Calculated properties

formula & space group & system & theory & remark & result \\
\hline
Ba7Bi3O2 & I4/mmm, #139 & neutral boron in an interstitial position, simulation box of 24 atoms & LDA & doubtful: the average over energy may be far from the value at the Fermi level itself, and can even change the other way & density of states within about 0.4 eV of the Fermi level 0.308 states/eV per atom \\
Ru2PtAl3 & Cmmm & - & PET-OMat-S (machine-learned potential) & - & bulk modulus 195 GPa \\
BiSc3Te2 & - & (001)-cut slab, about 12 Å thick, orientation given in the ordered crystal's axes, with selenium in place of the outermost tellurium & mBEEF & - & computed band gap 0.00 eV \\
CaY2Te3 & - & (010) film, about 9 Å thick, with Mg for the outermost Ca & HSE06 & - & work function 2.83 eV \\
As2BaGe & I-42d, #122 & (110) surface, 15.8 Å thin film & r2SCAN & - & surface energy 0.43 J/m2 \\
ZrPt3Al2 & P63/mmc & Zn substituting for Al, 1 in 12 & r²SCAN+rVV10 & - & density of states within about 0.4 eV of the Fermi level 0.358 states/eV per atom \\
NiSiZr & I4/mmm, #139 & - & PET-OMat-S (machine-learned potential) & - & elastic constant C44 96.75 GPa; Poisson's ratio (Hill average) 0.252; longitudinal speed of sound in a polycrystal 6.601 km/s; transverse speed of sound in a polycrystal 3.802 km/s; elastic Debye temperature 507.1 K \\
Pt4Sn & Imma, #74 & (001) surface, 14.7 Å thin film & PBEsol & - & density of states within about 0.2 eV of the Fermi level 0.843 states/eV per atom \\
zircon-type LuVO4 & I41/amd & Zn substituting for V, 1 in 6 & r2SCAN & - & substitution energy 10.82 eV \\
Sr8Sb5Te & I-4 & neutral Sr vacancy (site 2 of 2), 28-atom cell, from the pure elements & GAM & doubtful: it includes the strain energy of another functional's geometry & formation energy 2.15 eV \\
Cr2S4Te2Ti & Cm, #8 & - & rVV10 & - & formation energy -0.74 eV/atom \\
ZrTi2N & Cmmm & - & r2SCAN & - & lattice constant a 4.663 Å; lattice constant b 8.490 Å; lattice constant c 3.058 Å \\
Fe2GaNi & I4/mmm, #139 & (100) surface, 5.2 Å thin film & BEEF-vdW & doubtful: it includes the strain energy of another functional's geometry & surface energy 1.95 J/m2 \\
trirutile O6Ta2V & - & - & PBEsol+DMFT & not the ground state & largest lasting moment of a d shell in the paramagnet 2.895 μB; largest instantaneous moment of a d shell 2.995 μB \\
LiBa2CuP2 & P-6m2 & (11-20) surface, 4.3 Å film & WC & - & electron affinity 0.85 eV \\
GST124 & R-3m, #166 & (10-11) surface, 11.0 Å thin film & LDA & doubtful: it includes the strain energy of another functional's geometry & surface energy 0.43 J/m2 \\
AlCoIrMn & F-43m, #216 & neutral iridium vacancy, simulation box of 32 atoms & PBEsol & - & mean outward shift of the defect site's first shell of neighbours -0.150 Å; largest shift of a host atom 0.190 Å \\
InSbSe2 & R-3m, #166 & bromine at the selenium position, 1 of 14 replaced & LDA & - & computed gap between filled and empty levels 0.000 eV \\
Br10Rb3S2Ta2Tl & Pmm2, #25 & - & r2SCAN & doubtful & hole mass (harmonic mean over directions) 1.294 m_e \\
Cd3S4Se2Zn3 & C2, #5 & (100) surface, 6.0 Å thin film & r2SCAN & - & computed band gap 2.41 eV \\
MgLaAu4Zn2 & R-3m & - & PBEsol & - & density of states within about 0.2 eV of the Fermi level 0.426 states/eV per atom; shear modulus (Hill average) 28.86 GPa; Young's modulus (Hill average) 78.62 GPa; elastic constant C11 154.3 GPa; elastic constant C12 80.66 GPa; elastic constant C13 69.90 GPa \\
Cd6S5Se & C2, #5 & neutral sulfur vacancy (site 1 of 3), 36-atom cell, μi = μi(pure element) & r2SCAN & - & formation energy 3.03 eV \\
Cs2P2Pt & C2/c, #15 & selenium at the phosphorus position, 1 of 12 replaced & r2SCAN & doubtful: it includes the strain energy of another functional's geometry & substitution energy -0.27 eV \\
As4GaIn4N & I-4, #82 & (100) surface, 13.6 Å thin film & r2SCAN & - & ionization energy 5.16 eV \\